Relaxed structures from a DFT study of a Ge dangling bond (backed by three Ge) near the interface of HfO2 on Ge(001)

They can include metastable forms and reference structures, such as a clean host or a free molecule. Learned potentials proposed many of the starting structures, and made any amorphous part.

A reaction's end (Ge88H4Hf37O86, charge +1, net moment 1 μB), relaxed in r2SCAN:
215
Lattice="11.3521 0 0 0 11.3521 0 -0.0988 -0.4446 27.7928" pbc="T T T"
Ge 11.064 8.845 0.402
Ge 0.398 2.493 0.475
Ge 8.182 5.534 0.509
Ge 5.88 7.969 0.489
Ge 8.733 0.034 0.644
Ge 2.701 0.072 0.582
Ge 5.143 3.258 0.663
Ge 3.335 5.028 0.69
Ge 9.84 7.059 1.645
Ge 7.084 9.826 1.701
Ge 4.224 1.4 1.935
Ge 1.306 9.934 1.929
Ge 10.097 1.437 2.032
Ge 1.489 4.114 1.966
Ge 6.96 4.126 2.039
Ge 4.231 6.926 1.955
Ge 11.304 5.643 3.143
Ge 2.777 8.447 3.244
Ge 8.496 8.446 3.222
Ge 5.676 11.246 3.2
Ge 8.517 2.778 3.349
Ge 2.801 2.694 3.458
Ge 5.666 5.627 3.465
Ge 0.012 11.292 3.478
Ge 7.09 1.287 4.687
Ge 9.928 4.263 4.701
Ge 1.367 7.009 4.656
Ge 9.877 9.831 4.742
Ge 4.235 9.868 4.671
Ge 4.23 4.164 4.801
Ge 7.107 7.087 4.761
Ge 1.413 1.337 4.895
Ge 5.688 2.729 6.136
Ge 2.784 5.615 6.122
Ge 11.326 8.418 6.12
Ge 5.647 8.479 6.142
Ge 8.477 -0.085 6.15
Ge 11.311 2.818 6.178
Ge 8.524 5.661 6.159
Ge 2.861 11.247 6.204
Ge 7.097 4.191 7.529
Ge 4.201 7.043 7.535
Ge 4.284 1.34 7.596
Ge 9.882 1.36 7.566
Ge 1.399 4.226 7.582
Ge 9.938 7.046 7.61
Ge 1.387 9.827 7.563
Ge 7.073 9.876 7.583
Ge 5.64 5.61 8.918
Ge 5.681 -0.079 9.022
Ge 11.317 -0.078 8.964
Ge 2.832 2.788 8.968
Ge 8.501 2.811 8.99
Ge 0.003 5.628 9.021
Ge 2.781 8.422 8.998
Ge 8.521 8.496 9.009
Ge 1.386 1.362 10.345
Ge 7.059 7.04 10.317
Ge 7.107 1.367 10.395
Ge 4.238 4.219 10.388
Ge 9.964 4.195 10.421
Ge 4.206 9.85 10.377
Ge 1.387 7.032 10.485
Ge 9.945 9.891 10.496
Ge 8.523 5.693 11.723
Ge 2.772 -0.055 11.757
Ge 5.63 2.753 11.769
Ge 5.613 8.4 11.757
Ge 8.572 0.062 11.882
Ge 0.044 2.769 11.861
Ge 2.771 5.562 11.875
Ge 0.017 8.47 11.978
Ge 7.242 4.071 13.024
Ge 6.981 9.993 13.041
Ge 4.107 1.415 13.168
Ge 4.205 6.977 13.248
Ge 9.851 7.051 13.341
Ge 10.047 1.393 13.419
Ge 1.305 4.263 13.363
Ge 1.463 9.953 13.35
Ge 5.949 5.628 14.268
Ge 5.447 -0.13 14.456
Ge 8.147 8.46 14.487
Ge 8.979 3.275 14.571
Ge 3.176 8.746 14.615
Ge 2.558 2.601 14.735
O 6.822 7.205 14.688
Ge 0.234 0.103 14.923
Ge 10.071 5.41 15.148
O 4.379 9.997 15.248
H 6.288 0.513 15.578
O 1.445 1.36 15.554
H 0.115 5.224 15.729
O 6.096 5.169 15.99
O 3.501 2.811 16.178
O 8.426 2.957 16.234
O 2.583 8.435 16.214
O 7.979 8.815 16.225
O 3.077 5.613 16.415
O 10.858 10.791 16.352
O 8.955 5.946 16.477
Hf 6.541 7.129 16.82
O 0.031 7.919 17.084
O 4.938 8.016 17.149
O 4.283 0.48 17.342
O 8.081 0.479 17.533
Hf 7.362 4.05 17.52
Hf 1.875 6.892 17.45
O 2.057 10.637 17.51
O 5.681 2.957 17.599
Hf 3.965 9.764 17.584
Hf 2.401 1.296 17.731
Hf 3.924 4.339 17.651
Hf 6.165 0.997 17.958
O 0.306 5.653 17.953
Hf 0.256 9.732 18.054
Hf 8.174 9.797 18.138
O 6.104 10.224 18.125
O 2.153 3.312 18.155
O 5.796 5.587 18.338
Hf 9.922 6.733 18.261
O 7.62 7.667 18.442
O 0.485 1.16 18.589
Hf 9.733 1.513 18.561
O 8.319 5.278 18.823
O 10.454 3.454 18.935
O 2.789 5.653 18.946
O 1.992 8.346 18.867
O 9.871 8.602 18.944
O 9.869 10.859 18.852
O 8.014 2.711 18.995
Hf 0.877 4.276 19.345
O 3.982 9.901 19.598
O 2.882 1.11 19.762
O 5.753 0.914 19.863
O 4.23 3.734 19.904
Hf 6.756 6.433 19.886
O 7.741 10.14 20.104
O 0.639 10.193 20.058
O 10.253 6.041 20.197
Hf 9.075 4.052 20.426
O 5.952 8.139 20.478
O 10.068 1.355 20.604
Hf 5.759 10.222 20.631
Hf 1.002 0.836 20.69
O 1.254 2.858 20.844
Hf 2.448 9.095 20.773
Hf 4.441 2.051 20.925
Hf 3.4 5.408 20.9
Hf 9.571 10.334 20.956
O 1.246 5.438 21.059
O 7.844 5.448 21.259
O 3.35 7.341 21.349
O 5.375 5.764 21.456
O 10.452 3.89 21.891
O 9.535 8.528 21.901
O 8.061 3.023 22.001
Hf 10.994 6.721 21.971
O 2.029 10.834 22.009
O 0.903 8.306 22.14
O 4.183 9.535 22.057
O 5.432 0.325 22.236
O 10.903 -0.169 22.343
O 8.356 0.115 22.32
Hf 5.173 7.741 22.403
O 3.219 1.745 22.489
O 5.341 3.159 22.521
O 3.036 4.394 22.591
Hf 9.653 1.827 22.721
Hf 1.011 3.863 22.652
Hf 6.797 4.492 22.724
O 6.747 9.213 22.682
Hf 3.655 -0.124 23.331
O 9.522 6.4 23.35
O 0.336 2.024 23.396
O 6.769 6.678 23.362
O 0.62 5.695 23.544
Hf 0.604 9.863 23.461
Hf 8.375 8.17 23.641
Hf 6.827 -0.191 23.746
Hf 3.867 3.198 24.019
O 4.603 7.469 24.319
O 2.437 9.869 24.319
O 9.524 3.371 24.406
O 10.325 9.038 24.426
O 9.218 0.936 24.576
O 5.022 10.409 24.621
O 6.674 1.622 24.735
O 1.858 3.663 24.689
O 7.356 4.524 24.691
O 3.113 1.377 24.931
O 4.836 4.712 24.89
O 7.958 9.844 24.882
O 0.265 -0.152 25.129
Hf 9.362 5.354 25.073
Hf 1.131 1.702 25.255
Hf 6.068 6.281 25.297
Hf 1.444 5.714 25.465
O 8.125 6.973 25.459
Hf 8.224 2.421 25.62
Hf 3.682 8.857 25.563
Hf 9.698 10.61 25.579
O 2.185 7.511 25.679
O 10.985 5.729 26.167
O 11.162 2.462 26.638
O 5.235 7.807 26.642
O 8.604 4.114 26.922
O 2.553 4.944 26.948
H 0.279 8.056 26.872
O 8.487 0.589 26.964
H 5.52 2.424 27.042
O 3.379 9.95 27.227
O 1.565 0.899 27.561
O 6.692 6.057 27.601
O 9.839 9.779 27.572

A reaction's end (Ge88H4Hf37O86, charge +1, net moment 1 μB), relaxed in r2SCAN:
215
Lattice="11.3521 0 0 0 11.3521 0 -0.0988 -0.4446 27.7928" pbc="T T T"
Ge 0.322 2.453 0.469
Ge 5.829 7.951 0.515
Ge 11.069 8.777 0.456
Ge 2.634 0.065 0.607
Ge 3.272 4.997 0.627
Ge 8.118 5.518 0.551
Ge 5.098 3.24 0.656
Ge 8.752 11.301 0.708
Ge 9.797 7.028 1.68
Ge 7.053 9.789 1.721
Ge 4.184 1.385 1.931
Ge 1.434 4.098 1.931
Ge 4.163 6.892 1.938
Ge 1.283 9.909 1.971
Ge 10.069 1.41 2.075
Ge 6.904 4.094 2.061
Ge 11.271 5.616 3.152
Ge 8.462 8.422 3.245
Ge 5.645 11.234 3.197
Ge 2.755 8.423 3.264
Ge 2.757 2.689 3.434
Ge 8.479 2.757 3.367
Ge 5.608 5.611 3.462
Ge -0.007 11.272 3.514
Ge 7.055 1.265 4.696
Ge 9.899 4.245 4.713
Ge 1.337 6.987 4.661
Ge 4.22 9.852 4.677
Ge 4.184 4.142 4.795
Ge 7.065 7.063 4.764
Ge 9.847 9.811 4.756
Ge 1.401 1.337 4.901
Ge 5.656 2.718 6.128
Ge 2.757 5.596 6.124
Ge 11.304 8.4 6.122
Ge 11.297 2.812 6.184
Ge 8.491 5.648 6.162
Ge 5.633 8.472 6.152
Ge 2.858 11.252 6.199
Ge 8.452 11.25 6.155
Ge 7.061 4.178 7.527
Ge 4.186 7.021 7.521
Ge 1.375 9.831 7.534
Ge 4.28 1.334 7.609
Ge 9.863 1.354 7.553
Ge 1.383 4.221 7.6
Ge 9.915 7.034 7.61
Ge 7.062 9.865 7.6
Ge 11.307 -0.081 8.933
Ge 5.625 5.607 8.924
Ge 2.776 8.424 8.948
Ge 5.69 -0.072 9.037
Ge 2.837 2.788 8.972
Ge 8.481 2.8 8.969
Ge -0.023 5.624 9.028
Ge 8.518 8.487 9.018
Ge 1.381 1.351 10.312
Ge 7.063 7.024 10.324
Ge 4.215 9.815 10.339
Ge 7.123 1.38 10.421
Ge 4.227 4.229 10.415
Ge 9.921 4.182 10.412
Ge 1.353 7.095 10.441
Ge 9.946 9.913 10.481
Ge 2.746 -0.125 11.675
Ge 5.633 8.399 11.74
Ge -0.009 2.706 11.803
Ge 5.696 2.812 11.795
Ge 2.776 5.673 11.812
Ge 8.512 5.67 11.758
Ge 8.613 0.072 11.899
Ge -0.008 8.499 11.97
Ge 4.211 1.268 12.989
Ge 7.072 9.929 13.033
Ge 1.113 4.446 13.121
Ge 7.27 4.104 13.167
Ge 4.223 7.002 13.239
Ge 9.879 7.048 13.344
Ge 1.487 9.952 13.345
Ge 10.094 1.383 13.485
H 2.029 3.61 14.179
Ge 5.886 5.647 14.343
Ge 5.551 -0.163 14.393
Ge 8.178 8.393 14.515
Ge 9.117 3.319 14.639
Ge 3.211 8.761 14.599
Ge 2.927 2.283 14.742
Ge 10.751 5.234 14.723
O 6.783 7.224 14.714
Ge 0.374 0.132 14.97
O 4.422 10.031 15.213
H 6.278 0.625 15.489
O 1.638 1.367 15.615
O 4.038 3.099 15.711
O 5.91 5.243 16.069
O 3.122 5.599 16.197
O 2.67 8.418 16.198
O 8.027 8.823 16.226
O 8.679 3.019 16.311
O 11.029 10.776 16.392
O 8.545 5.934 16.674
Hf 6.678 7.142 16.882
O 0.177 7.764 16.883
Hf 1.971 6.771 17.335
O 5 7.995 17.25
O 4.36 0.678 17.418
Hf 4.159 4.379 17.389
O 2.228 10.601 17.42
O 5.876 3.027 17.507
Hf 7.568 4.199 17.538
Hf 4.191 9.804 17.498
O 8.241 0.525 17.554
O 0.362 5.523 17.812
O 6.189 10.356 17.785
O 2.409 3.199 17.854
Hf 0.511 9.539 17.921
Hf 6.286 1.119 18.031
Hf 2.461 1.161 17.997
Hf 9.972 6.753 18.085
Hf 8.252 9.88 18.136
O 5.978 5.601 18.405
O 9.961 8.795 18.413
O 7.692 7.749 18.552
O 0.472 1.256 18.665
Hf 9.735 1.544 18.673
O 2.96 5.55 18.747
O 1.974 8.208 18.823
O 10.478 3.521 18.934
O 8.013 2.702 19.023
O 8.469 5.263 19.015
Hf 1.035 4.085 19.106
O 9.74 11.021 19.407
O 4.05 9.842 19.543
O 0.912 10.248 19.839
O 5.75 0.867 19.917
O 2.874 1.029 19.942
O 4.295 3.641 19.905
Hf 6.897 6.479 19.964
O 10.367 6.581 20.029
O 7.536 10.092 20.048
Hf 9.129 3.988 20.499
O 5.952 8.129 20.586
Hf 3.452 5.363 20.747
Hf 2.423 9.067 20.692
Hf 0.821 0.785 20.768
O 10.016 1.819 20.793
O 1.211 2.807 20.776
O 1.358 5.308 20.776
Hf 5.65 10.214 20.759
Hf 4.452 2.029 21.001
Hf 9.149 10.315 21.229
O 3.345 7.29 21.272
O 7.943 5.479 21.372
O 5.41 5.731 21.463
O 10.513 4.477 21.867
Hf 10.872 6.691 21.925
O 0.829 8.317 22.021
O 9.351 8.468 21.954
O 8.076 3.087 22.099
O 4.081 9.509 22.079
O 1.92 10.84 22.062
O 10.79 -0.227 22.202
O 5.33 0.309 22.348
Hf 5.075 7.688 22.403
O 8.176 0.22 22.455
O 3.168 1.754 22.538
Hf 1.035 3.944 22.492
O 3.07 4.393 22.499
O 5.352 3.116 22.614
Hf 9.522 1.831 22.825
Hf 6.762 4.538 22.751
O 6.692 9.264 22.76
O 0.237 2.08 23.249
Hf 3.524 -0.124 23.374
O 0.81 5.827 23.42
O 6.699 6.717 23.406
Hf 0.563 9.805 23.38
O 9.522 6.437 23.485
Hf 8.291 8.133 23.756
Hf 6.653 -0.248 23.931
Hf 3.784 3.221 24.005
O 4.519 7.468 24.344
O 2.366 9.752 24.295
O 9.444 3.35 24.449
O 10.288 9.023 24.413
O 1.759 3.668 24.573
O 9.337 0.896 24.673
O 7.264 4.602 24.711
O 4.897 10.43 24.714
O 2.963 1.366 24.943
O 6.765 1.554 24.918
O 4.726 4.733 24.915
O 0.28 -0.176 25.042
O 7.941 9.859 24.968
Hf 0.987 1.737 25.143
Hf 9.251 5.34 25.129
Hf 5.976 6.27 25.327
Hf 1.408 5.699 25.383
O 8.047 6.989 25.544
Hf 3.578 8.809 25.614
Hf 9.747 10.544 25.622
Hf 8.337 2.3 25.788
O 2.127 7.471 25.819
O 10.962 5.659 26.095
O 11.022 2.365 26.625
O 5.179 7.806 26.674
O 2.494 4.804 26.863
H 0.291 7.966 26.935
O 8.528 0.523 27.043
H 5.496 2.398 27.047
O 8.558 4.09 26.972
O 3.301 9.945 27.248
O 1.468 0.853 27.589
O 6.625 6.027 27.636
O 9.864 9.72 27.617

A reaction's end (Ge88H4Hf37O86, charge +1, net moment 1 μB), relaxed in r2SCAN:
215
Lattice="11.3521 0 0 0 11.3521 0 -0.0988 -0.4446 27.7928" pbc="T T T"
Ge 11.074 8.845 0.389
Ge 0.412 2.485 0.473
Ge 8.193 5.538 0.516
Ge 5.886 7.971 0.489
Ge 8.742 0.033 0.647
Ge 2.71 0.065 0.592
Ge 5.154 3.252 0.657
Ge 3.346 5.027 0.658
Ge 9.851 7.06 1.643
Ge 7.095 9.822 1.7
Ge 4.235 1.396 1.934
Ge 1.501 4.116 1.949
Ge 4.236 6.918 1.946
Ge 1.313 9.922 1.93
Ge 10.108 1.433 2.032
Ge 6.968 4.123 2.038
Ge 11.312 5.635 3.137
Ge 2.784 8.434 3.242
Ge 8.505 8.439 3.221
Ge 5.686 11.238 3.199
Ge 8.524 2.768 3.346
Ge 2.81 2.696 3.448
Ge 5.666 5.618 3.461
Ge 0.02 11.283 3.476
Ge 1.376 6.993 4.65
Ge 7.101 1.276 4.684
Ge 9.935 4.252 4.697
Ge 9.887 9.82 4.737
Ge 4.245 9.856 4.666
Ge 4.237 4.154 4.798
Ge 7.112 7.074 4.755
Ge 1.426 1.329 4.884
Ge 5.696 2.713 6.133
Ge 2.789 5.6 6.126
Ge -0.019 8.397 6.115
Ge 5.654 8.466 6.146
Ge 11.323 2.807 6.177
Ge 8.522 5.642 6.16
Ge 2.873 11.238 6.201
Ge 8.486 11.25 6.15
Ge 7.095 4.17 7.533
Ge 4.211 7.021 7.534
Ge 1.4 9.804 7.545
Ge 4.295 1.329 7.593
Ge 9.894 1.345 7.555
Ge 1.411 4.208 7.588
Ge 9.939 7.027 7.598
Ge 7.082 9.862 7.582
Ge -0.023 -0.108 8.949
Ge 5.636 5.583 8.941
Ge 5.694 -0.086 9.027
Ge 2.85 2.77 8.983
Ge 8.508 2.785 8.995
Ge -0.004 5.607 9.023
Ge 2.791 8.401 9
Ge 8.524 8.47 9.012
Ge 1.402 1.317 10.321
Ge 7.069 7.007 10.322
Ge 7.117 1.355 10.41
Ge 4.238 4.204 10.432
Ge 9.963 4.165 10.42
Ge 4.228 9.827 10.364
Ge 1.366 7.028 10.471
Ge 9.951 9.876 10.475
Ge 2.797 -0.087 11.758
Ge 0.034 2.677 11.823
Ge 5.677 2.752 11.822
Ge 8.527 5.664 11.757
Ge 5.629 8.382 11.764
Ge 8.577 0.018 11.886
Ge 2.742 5.565 11.883
Ge -0.002 8.459 11.977
Ge 7.276 4.08 13.121
Ge 7.046 9.907 13.069
Ge 4.158 1.362 13.162
Ge 4.19 6.98 13.225
Ge 1.319 4.141 13.306
Ge 1.471 9.927 13.33
Ge 10.039 1.345 13.41
Ge 9.896 6.993 13.353
Ge 5.89 5.632 14.308
Ge 5.505 -0.176 14.445
Ge 9.11 3.294 14.615
Ge 10.816 5.096 14.562
Ge 8.184 8.355 14.551
Ge 3.181 8.735 14.641
Ge 2.621 2.544 14.69
O 6.771 7.202 14.694
Ge 0.267 0.086 14.927
O 4.374 10.004 15.224
O 1.483 1.34 15.526
H 6.318 0.481 15.571
O 5.836 5.181 16.011
H 11.266 5.342 15.992
O 3.562 2.864 16.096
O 2.568 8.455 16.227
O 8.684 2.995 16.302
O 7.982 8.802 16.251
O 10.873 10.788 16.34
O 2.99 5.635 16.353
O 8.452 5.914 16.666
Hf 6.562 7.098 16.861
O -0.004 7.904 17.018
O 4.943 8.064 17.162
O 4.307 0.535 17.34
Hf 1.811 6.894 17.432
O 8.069 0.485 17.495
O 5.761 3.015 17.508
Hf 7.471 4.16 17.478
Hf 3.966 4.396 17.545
O 2.063 10.635 17.533
Hf 4.009 9.803 17.577
Hf 2.404 1.291 17.756
O 0.238 5.63 17.91
Hf 6.194 1.092 17.974
O 2.18 3.321 18.085
Hf 0.232 9.698 18.056
Hf 9.807 6.702 18.191
Hf 8.152 9.808 18.162
O 6.086 10.269 18.185
O 5.812 5.613 18.356
Hf 9.716 1.536 18.526
O 7.576 7.697 18.523
O 0.476 1.193 18.585
O 9.836 8.603 18.832
O 2.782 5.664 18.889
O 1.851 8.321 18.897
O 9.84 10.881 18.862
O 8.01 2.696 18.974
O 10.435 3.467 18.965
O 8.294 5.243 18.969
Hf 0.885 4.257 19.285
O 3.938 9.877 19.585
O 2.863 1.108 19.767
O 5.736 0.955 19.869
O 4.226 3.747 19.86
Hf 6.755 6.427 19.937
O 0.585 10.211 20.066
O 7.726 10.168 20.132
O 10.215 6.124 20.17
Hf 9.048 4.022 20.47
O 5.94 8.15 20.513
O 10.06 1.373 20.615
Hf 5.728 10.229 20.598
Hf 0.97 0.849 20.693
O 1.24 2.872 20.818
Hf 3.387 5.424 20.848
Hf 2.402 9.094 20.762
Hf 4.417 2.08 20.902
O 1.232 5.439 21.005
Hf 9.553 10.387 20.973
O 7.832 5.432 21.34
O 3.331 7.349 21.332
O 5.351 5.77 21.475
O 10.443 3.932 21.914
Hf 10.968 6.739 21.931
O 9.525 8.567 21.901
O 4.16 9.541 22.05
O 2.007 10.837 22.003
O 8.049 3.01 22.053
O 0.886 8.316 22.136
O 5.42 0.318 22.23
O 10.895 -0.145 22.365
O 8.355 0.136 22.355
Hf 5.147 7.752 22.407
O 3.202 1.747 22.479
O 5.333 3.138 22.496
O 3.035 4.391 22.536
Hf 1.008 3.892 22.621
Hf 9.655 1.839 22.741
O 6.736 9.217 22.716
Hf 6.761 4.49 22.77
Hf 3.641 -0.124 23.306
O 0.351 2.042 23.369
O 9.53 6.436 23.354
O 6.761 6.693 23.379
O 0.638 5.726 23.521
Hf 0.595 9.869 23.459
Hf 8.372 8.198 23.642
Hf 6.8 -0.188 23.742
Hf 3.853 3.201 23.976
O 4.59 7.48 24.334
O 2.43 9.87 24.316
O 9.556 3.399 24.422
O 10.322 9.055 24.438
O 9.264 0.975 24.608
O 5 10.423 24.627
O 6.699 1.63 24.739
O 1.86 3.688 24.66
O 7.388 4.53 24.73
O 4.89 4.722 24.775
O 3.103 1.393 24.922
O 7.962 9.877 24.891
O 0.279 -0.14 25.132
Hf 9.378 5.38 25.061
Hf 1.127 1.722 25.223
Hf 6.08 6.301 25.292
Hf 1.45 5.732 25.436
O 8.126 6.992 25.468
Hf 8.24 2.453 25.621
Hf 3.679 8.873 25.56
Hf 9.704 10.631 25.582
O 2.177 7.528 25.698
O 11.004 5.739 26.166
O 11.187 2.472 26.644
O 5.242 7.814 26.647
O 2.611 4.944 26.9
H 0.297 8.059 26.863
O 8.492 0.597 26.982
H 5.531 2.411 27.039
O 8.635 4.116 26.952
O 3.4 9.945 27.249
O 1.571 0.884 27.582
O 6.699 6.057 27.614
O 9.85 9.781 27.58

A reaction's end (Ge88H4Hf37O86, charge +1, net moment 1 μB), relaxed in r2SCAN:
215
Lattice="11.3521 0 0 0 11.3521 0 -0.0988 -0.4446 27.7928" pbc="T T T"
Ge 11.087 8.838 0.403
Ge 0.417 2.487 0.474
Ge 8.196 5.536 0.519
Ge 5.891 7.969 0.491
Ge 2.712 0.067 0.594
Ge 8.757 0.026 0.661
Ge 5.161 3.253 0.66
Ge 3.347 5.025 0.662
Ge 9.86 7.055 1.649
Ge 7.103 9.818 1.705
Ge 4.244 1.395 1.934
Ge 4.242 6.917 1.948
Ge 1.325 9.923 1.938
Ge 10.12 1.434 2.041
Ge 1.508 4.114 1.957
Ge 6.977 4.12 2.043
Ge 11.323 5.636 3.144
Ge 2.796 8.435 3.247
Ge 8.517 8.437 3.222
Ge 5.697 11.239 3.2
Ge 2.821 2.693 3.449
Ge 8.536 2.77 3.353
Ge 5.677 5.619 3.461
Ge 0.032 11.283 3.483
Ge 7.111 1.276 4.69
Ge 9.949 4.253 4.706
Ge 1.389 6.996 4.659
Ge 9.898 9.819 4.742
Ge 4.258 9.858 4.672
Ge 4.25 4.152 4.8
Ge 7.126 7.074 4.756
Ge 1.44 1.33 4.89
Ge 5.706 2.714 6.135
Ge 2.807 5.599 6.123
Ge -0.005 8.403 6.117
Ge 5.675 8.468 6.139
Ge 8.501 11.251 6.148
Ge -0.011 2.809 6.177
Ge 8.535 5.647 6.159
Ge 2.89 11.242 6.201
Ge 7.109 4.172 7.535
Ge 4.236 7.021 7.527
Ge 4.308 1.331 7.605
Ge 9.912 1.346 7.555
Ge 1.434 4.207 7.592
Ge 9.96 7.026 7.602
Ge 1.414 9.817 7.55
Ge 7.096 9.866 7.585
Ge 0.004 -0.082 8.949
Ge 5.649 5.581 8.934
Ge 5.71 -0.086 9.025
Ge 2.869 2.775 8.987
Ge 8.524 2.784 8.977
Ge 0.019 5.605 9.013
Ge 2.819 8.406 8.967
Ge 8.548 8.476 8.997
Ge 7.084 7.022 10.306
Ge 1.415 1.348 10.354
Ge 7.134 1.363 10.407
Ge 4.258 4.204 10.445
Ge 9.99 4.154 10.413
Ge 1.42 7.019 10.447
Ge 4.224 9.836 10.361
Ge 9.973 9.886 10.46
Ge 2.809 -0.077 11.748
Ge 8.519 5.628 11.709
Ge 5.606 8.353 11.722
Ge 5.701 2.755 11.821
Ge 8.635 0.059 11.862
Ge 0.045 2.717 11.863
Ge 2.761 5.563 11.891
Ge 0.086 8.499 11.912
Ge 6.969 10.002 12.934
Ge 7.308 4.076 13.142
Ge 10.158 6.789 13.149
Ge 4.148 1.389 13.162
Ge 4.211 6.967 13.243
Ge 1.346 4.182 13.389
Ge 1.504 9.94 13.353
Ge 10.068 1.35 13.452
Ge 5.915 5.622 14.299
H 9.402 7.865 14.292
Ge 5.484 -0.14 14.436
Ge 9.124 3.284 14.648
Ge 7.936 8.586 14.595
Ge 3.206 8.731 14.619
Ge 2.62 2.535 14.703
O 6.816 7.196 14.703
Ge 10.868 5.102 14.779
Ge 0.266 0.069 14.942
O 4.417 9.985 15.222
O 1.474 1.335 15.538
H 6.364 0.45 15.552
O 5.865 5.175 16.005
O 3.548 2.826 16.128
O 2.589 8.444 16.206
O 8.642 2.972 16.314
O 3.018 5.609 16.332
O 7.822 8.898 16.294
O 10.856 10.78 16.359
O 8.471 5.919 16.657
Hf 6.537 7.084 16.885
O 0.024 7.878 16.964
O 4.926 8.048 17.177
O 4.307 0.53 17.339
Hf 1.82 6.876 17.381
O 8.068 0.464 17.53
O 5.749 3.008 17.519
Hf 7.457 4.15 17.49
O 2.061 10.627 17.508
Hf 3.948 4.364 17.555
Hf 3.999 9.802 17.561
O 0.241 5.55 17.735
Hf 2.394 1.286 17.754
Hf 6.189 1.086 17.991
O 2.157 3.311 18.101
Hf 9.845 6.659 18.114
Hf 0.234 9.679 18.055
Hf 8.137 9.803 18.222
O 6.059 10.269 18.235
O 5.814 5.603 18.362
O 7.551 7.694 18.53
O 0.459 1.164 18.587
Hf 9.71 1.513 18.556
O 9.823 8.582 18.698
O 10.426 3.454 18.948
O 2.755 5.654 18.873
O 1.819 8.284 18.878
O 7.996 2.687 18.98
O 8.301 5.239 18.966
O 9.819 10.865 18.963
Hf 0.857 4.296 19.268
O 3.898 9.861 19.569
O 2.857 1.107 19.768
O 5.72 0.961 19.883
O 4.227 3.742 19.851
Hf 6.764 6.426 19.945
O 0.636 10.207 20.04
O 10.307 6.104 20.084
O 7.686 10.157 20.178
Hf 9.06 4.015 20.461
O 5.932 8.146 20.522
O 10.048 1.421 20.65
Hf 5.679 10.224 20.583
Hf 0.968 0.846 20.692
Hf 2.381 9.075 20.747
O 1.216 2.88 20.789
Hf 3.388 5.418 20.833
Hf 4.405 2.087 20.914
O 1.255 5.439 21.002
Hf 9.492 10.413 21.05
O 7.869 5.453 21.339
O 3.334 7.336 21.325
O 5.361 5.756 21.468
O 10.454 4.031 21.912
Hf 10.968 6.69 21.918
O 9.496 8.563 21.895
O 8.06 3.026 22.046
O 4.151 9.533 22.04
O 1.995 10.821 22.005
O 0.86 8.289 22.119
O 5.399 0.312 22.239
O 10.895 -0.155 22.369
O 8.338 0.162 22.395
Hf 5.14 7.743 22.409
O 3.175 1.744 22.474
O 5.339 3.131 22.514
O 3.051 4.382 22.524
Hf 1.023 3.89 22.603
Hf 9.643 1.855 22.769
Hf 6.772 4.497 22.759
O 6.728 9.201 22.75
Hf 3.619 -0.132 23.302
O 0.338 2.051 23.354
O 9.54 6.433 23.365
O 6.751 6.681 23.379
O 0.67 5.729 23.509
Hf 0.593 9.842 23.452
Hf 8.368 8.186 23.658
Hf 6.759 -0.217 23.768
Hf 3.849 3.199 23.986
O 4.578 7.468 24.335
O 2.428 9.835 24.301
O 9.53 3.393 24.416
O 10.318 9.044 24.437
O 9.317 0.976 24.636
O 1.858 3.678 24.649
O 4.98 10.418 24.635
O 7.363 4.536 24.721
O 6.727 1.601 24.763
O 4.853 4.714 24.821
O 3.093 1.38 24.915
O 7.969 9.882 24.903
O 0.298 -0.16 25.124
Hf 9.357 5.373 25.068
Hf 1.115 1.713 25.215
Hf 6.064 6.288 25.296
Hf 1.445 5.718 25.435
O 8.117 6.99 25.47
Hf 3.664 8.855 25.57
Hf 9.72 10.617 25.592
Hf 8.259 2.417 25.652
O 2.171 7.513 25.717
O 10.995 5.725 26.151
O 11.181 2.461 26.64
O 5.238 7.809 26.65
O 8.629 4.115 26.946
O 2.586 4.921 26.908
H 0.306 8.049 26.875
O 8.506 0.591 26.994
H 5.543 2.415 27.043
O 3.388 9.946 27.242
O 1.572 0.885 27.58
O 6.703 6.055 27.615
O 9.865 9.778 27.588
